When the reaction H(g) → H(surface) on initially clean Ni(110) after adsorption of 23.6 H atoms per nm² (0.68 nm² cell) is calculated with RPBE//r2SCAN+rVV10 (remark: r2SCAN+rVV10 missed its lab check; its electronic state is in doubt), the avg. reaction energy, zero to current coverage is -2.48 eV. We ran RPBE//r2SCAN+rVV10 on the reaction HBr(g) → Br(surface) + 1/2 H2(g) on initially clean Al(110) after adsorption of 2.2 Br atoms per nm² (0.90 nm² cell) (remark: r2SCAN+rVV10 missed its lab check) and found that its avg. reaction energy, zero to current coverage is -1.30 eV. We ran HSE06//r2SCAN+rVV10 on the reaction Br(g) → Br(surface) on initially bare Ge(100), with buckled dimers (p(2×2)), after adsorbing 7.8 Br per nm² (1.28 nm² cell) (remark: r2SCAN+rVV10 missed its lab check on metals; a rebuilt layer, which a real surface needn't reach) and found that its avg. reaction energy, zero to current coverage is -2.58 eV. We ran RPBE//r2SCAN+rVV10 on the reaction Cl(surface) + 1/2 F2(g) → F(surface) + 1/2 Cl2(g) on Si(111), Cl-capped at every top Si atom, with F in place of 5.2 Cl per nm² (1.15 nm² cell) (remark: r2SCAN+rVV10 missed its lab check on metals) and found that its avg. reaction energy, zero to current coverage is -2.09 eV.